crystal, symmetry, functional, ionization potential [eV]
(10-11) rhombohedral NaTiO(OH)3 surface, R-3, r²SCAN, 6.5